Simulation summary

[MACE-MPA-0 (machine-learned potential)] Nb8FeCoSi2 (P422): bulk modulus = 200 GPa